Crystal	System	Functional	Remark	Length of the hop over the barrier [Å]	Largest net move of an atom of the glass in the hop over the barrier [Å]	Barrier of that single hop from its shallower side (at coarser settings) [eV]	Barrier of that single hop from its deeper side (at coarser settings) [eV]
amorphous As2Se3	one NH3 molecule, at one cell's bottleneck, centred 2.41 Å from the nearest atom of the undisturbed glass, closest contact H to Se 2.35 Å	r²SCAN+rVV10	a learned potential made the glass; a lower path may be missing	3.0	1.7	0.19	0.54
amorphous phase of Hf$_2$Si$_2$O$_5$N$_2$	one Ar atom, at one cell's bottleneck, in a ring of 3 Hf, 1 Si, 3 N and 1 O atoms, centred 2.22 Å from the nearest atom of the undisturbed glass, closest contact Ar to N 2.50 Å	r²SCAN+rVV10	a learned potential made the glass	3.8	0.4	1.97	2.31
amorphous phase of GeS$_2$	one Ne atom, at one supercell's bottleneck, with a closest Ne–S contact of 2.80 Å and its centre 2.5 Å from the nearest atom of the empty host	r²SCAN+rVV10	a learned potential made the glass; the top is approximate, as no saddle converged	3.8	0.4	0.14	0.36
amorphous phase of MgSiO$_3$	one H2O molecule, at one cell's bottleneck, in a ring of 1 Mg, 5 Si and 6 O atoms, centred 1.23 Å from the nearest atom of the undisturbed glass, closest contact H to O 1.51 Å	r²SCAN+rVV10	a learned potential made the glass; bonds of the glass change; for the intact gas, which may also react with the glass; one of the path's saddles is unconfirmed, so the barrier may be too low; a lower path may be missing	2.4	0.8	0.57	0.81
amorphous phase of GeSe	one N2 molecule, at one cell's bottleneck, in a ring of 8 Ge and 7 Se atoms, centred 2.31 Å from the nearest atom of the undisturbed glass, closest contact N to Ge 2.74 Å	r²SCAN+rVV10	a learned potential made the glass; bonds of the glass change; a lower path may be missing	4.3	0.8	0.54	1.12
amorphous HfO2	one triplet O2 molecule, at one cell's bottleneck, centred 1.52 Å from the nearest atom of the undisturbed glass, closest contact O to O 2.11 Å	r²SCAN+rVV10	a learned potential made the glass; bonds of the glass change; the search can miss sites where the gas takes an electron or reacts; for the intact gas, which may also react with the glass; the gas only turns or shifts at the saddle; the gas is partly an ion, which semilocal DFT favours; some of the gas's spin passes to the glass; a lower path may be missing	0.4	0.7	0.10	0.17